Calculated properties

harmonic transition-state theory on optB88-vdW//rev-vdW-DF2 run on reaction Ru(CH3)Cp(CO)2* → Ru(cyclo[CCHCHCHCH])(CH3)(CO)2* + H* on Ru(0001) (remark: the same calculation in rev-vdW-DF2 missed its lab check on barriers; it probably has a faster way to split) finished: log10(k1/s⁻¹), forward step, T = 200 °C = 10.7, log10(k1/s⁻¹), forward step, T = 300 °C = 11.0, log10(k1/s⁻¹), forward step, T = 400 °C = 11.3, log10 kb (s⁻¹ per site, unit coverages) at 300 °C = -2.8, log10 of the reactive sticking coefficient at 300 °C = 0.0
harmonic transition-state theory on rev-vdW-DF2 run on reaction Ir(MeCp)(cod)* + O* → Ir(MeCp)* + cyclo[CH(O)CH2CH2CHCHCH2CH2CH]* on Ir(111), cod: 1,5-cyclooctadiene (remark: this method missed its lab check on barriers; the path may rise further; only an estimate, as no saddle converged) finished: log10 of the forward rate constant in s⁻¹ at 200 °C, per site at unit coverages = -6.1, log10 of the forward rate constant in s⁻¹ at 300 °C, per site at unit coverages = -2.7, log10 of the forward rate constant in s⁻¹ at 400 °C, per site at unit coverages = -0.2, log10 kb (s⁻¹ per site, unit coverages) at 300 °C = -19.0
harmonic transition-state theory on optB88-vdW//rev-vdW-DF2 run on the reaction Rh(MeCp)* + O* → Rh(cyclo[C(CH2)CHCHCHCH])* + OH* on Rh(111) (remark: the same calculation in rev-vdW-DF2 missed its lab check on barriers; the barrier may be too low, as DFT didn't follow the whole path) finished: log10 of the forward rate constant in s⁻¹ at 200 °C, per site at unit coverages = 1.9, log10 of the forward rate constant in s⁻¹ at 300 °C, per site at unit coverages = 3.7, log10 of the forward rate constant in s⁻¹ at 400 °C, per site at unit coverages = 5.0, log10 kb (s⁻¹ per site, unit coverages) at 300 °C = 5.9
harmonic transition-state theory on RPBE//rev-vdW-DF2 run on MoCl₄(a) → MoCl₃(a) + Cl(a) on the Mo(110) facet (remark: the barrier may be too low, as DFT didn't follow the whole path; it probably has a faster way to split) finished: log10(k1/s⁻¹), forward step, T = 200 °C = 10.7, log10(k1/s⁻¹), forward step, T = 300 °C = 11.0, log10(k1/s⁻¹), forward step, T = 400 °C = 11.2, log10 kb (s⁻¹ per site, unit coverages) at 300 °C = 11.4, log10 of the reactive sticking coefficient at 300 °C = 0.0
harmonic transition-state theory on optB88-vdW//rev-vdW-DF2 run on the reaction CH3CCH* → CH2CCH* + H* on W(110) (remark: the same calculation in rev-vdW-DF2 missed its lab check on barriers) finished: log10(k1/s⁻¹), forward step, T = 200 °C = 6.1, log10(k1/s⁻¹), forward step, T = 300 °C = 7.3, log10(k1/s⁻¹), forward step, T = 400 °C = 8.1, log10 kb (s⁻¹ per site, unit coverages) at 300 °C = 7.8, log10 of the reactive sticking coefficient at 300 °C = 0.0
harmonic transition-state theory on RPBE//rev-vdW-DF2 run on Ta(CO)₄* decomposition to Ta(CO)₃* and CO* over the N-terminated (10-11) facet of epsilon-TaN finished: log10(k1/s⁻¹), forward step, T = 200 °C = 7.4, log10(k1/s⁻¹), forward step, T = 300 °C = 8.2, log10(k1/s⁻¹), forward step, T = 400 °C = 8.8, log10 kb (s⁻¹ per site, unit coverages) at 300 °C = 8.1
harmonic transition-state theory on r2SCAN+rVV10//rev-vdW-DF2 run on the reaction CH3OH* → CH2OH* + H* on Si-terminated NbSi2(10-12) (remark: the same calculation in rev-vdW-DF2 missed its lab check on barriers) finished: log10(k1/s⁻¹), forward step, T = 200 °C = -0.1, log10(k1/s⁻¹), forward step, T = 300 °C = 2.1, log10(k1/s⁻¹), forward step, T = 400 °C = 3.7, log10 kb (s⁻¹ per site, unit coverages) at 300 °C = -1.7, log10 of the reactive sticking coefficient at 300 °C = -8.5
harmonic transition-state theory on optB88-vdW//rev-vdW-DF2 run on the reaction Al(CH2CHCH2)Cl* → Al(CH2CHCH2)* + Cl* on Al/Co-terminated CoAl(110) (remark: the same calculation in rev-vdW-DF2 missed its lab check on barriers) finished: log10(k1/s⁻¹), forward step, T = 200 °C = 8.6, log10(k1/s⁻¹), forward step, T = 300 °C = 9.2, log10(k1/s⁻¹), forward step, T = 400 °C = 9.6, log10 kb (s⁻¹ per site, unit coverages) at 300 °C = 11.3